one CO molecule on free-standing monolayer 1H-MoS2, vacancy of one Mo plus all six S neighbours
functional: HSE06-D3(BJ) on r2SCAN+rVV10 geometries
remark: r2SCAN+rVV10 missed its lab check on the few such cases measured; the empty opening is metastable; one such state, which may not be the lowest
energy with respect to the free gas in the chemisorbed configuration: -2.46 eV

one Ne atom on free-standing graphene with a four-atom hole (one C and its three neighbours)
functional: RPBE-D3(0) on r2SCAN+rVV10 geometries
remark: r2SCAN+rVV10 missed its lab check on the few such cases measured; partly strain, at r2SCAN+rVV10's lattice constant
permeation transition-state energy relative to the gas phase: 1.97 eV
penetration barrier relative to the physisorption minimum: 2.00 eV

one H2O molecule on suspended monolayer h-BN containing a four-atom pore of one N and its three neighbours, edged by 6 atoms each terminated with one H
functional: RPBE-D3(0) on r2SCAN+rVV10 geometries
remark: r2SCAN+rVV10 missed its lab check on the few such cases measured; partly strain, at r2SCAN+rVV10's lattice constant
permeation transition-state energy relative to the gas phase: 0.58 eV
penetration barrier relative to the physisorption minimum: 0.92 eV

one H2O molecule on free-standing graphene with a four-atom hole (one C and its three neighbours)
functional: RPBE-D3(0) on r2SCAN+rVV10 geometries
remark: r2SCAN+rVV10 missed its lab check on the few such cases measured; partly strain, at r2SCAN+rVV10's lattice constant
permeation transition-state energy relative to the gas phase: 3.50 eV

one N2 molecule on suspended single-layer 1H-WS2 containing an S divacancy made of one vacancy per face, as close together as possible
functional: rev-vdW-DF2 on r2SCAN+rVV10 geometries
remark: r2SCAN+rVV10 missed its lab check on the few such cases measured; the top is a crossing of two spin states, not a saddle; the spin crossing may be too high; the gas bonds to the opening on its way, and may stay there; the molecule splits and forms again on the way; the molecule can also react with the sheet; partly strain, at r2SCAN+rVV10's lattice constant
permeation transition-state energy relative to the gas phase: 0.93 eV
penetration barrier relative to the physisorption minimum: 1.08 eV

one He atom on free-standing graphene with a divacancy rebuilt as three pentagons and three heptagons
functional: RPBE-D3(0) on r2SCAN+rVV10 geometries
remark: r2SCAN+rVV10 missed its lab check on the few such cases measured; partly strain, at r2SCAN+rVV10's lattice constant
permeation transition-state energy relative to the gas phase: 5.09 eV
penetration barrier relative to the physisorption minimum: 5.12 eV